La$_4$CAs in C2/c; r²SCAN; As 4s-band center vs. E$_F$ (occupied states) -10.57 eV; occupation n_4p per As atom 3.8; As 4p-band center vs. E$_F$ (occupied states) -2.71 eV
Pd$_8$CuTe$_2$ in Immm; r²SCAN; interband contribution to ε$_2$ at 0.5 eV 88; interband contribution to ε$_2$ at 0.75 eV 57; interband contribution to ε$_2$ at 1 eV 48; interband contribution to ε$_2$ at 1.25 eV 35; interband contribution to ε$_2$ at 1.5 eV 29; interband contribution to ε$_2$ at 2 eV 18
AgScTe$_2$ in R3m; r2SCAN+rVV10; NN Ag–Te separation 2.70 angstrom; NN Sc–Te separation 2.89 angstrom
Li$_3$Mg$_2$RuO$_6$ in C2/m; r²SCAN; atomic volume 9.1 Å^3/atom
CsAlPH in P6$_3$mc; r²SCAN; formation energy per atom -0.57 eV atom⁻¹
BaRh$_6$Ge$_4$ in P-6m2; r²SCAN; D(E$_F$) 0.37 per eV per atom
BaPd2SbP in I4/mmm; r²SCAN; plasma frequency 3.95 eV; rms band velocity at the Fermi level 6.15 ×10⁵ m/s; ρλ 20.5 ×10⁻¹⁶ Ω m²; plasma frequency along the direction where it is lowest 1.59 eV; largest principal value of ω$_p$ 4.71 eV; ρ × λ (best axis) 14.7 ×10⁻¹⁶ Ω m²
BaCoIrGe$_2$ in I-4m2; HSE; largest absolute integrated magnetization in any Co atomic sphere 1.62 Bohr magnetons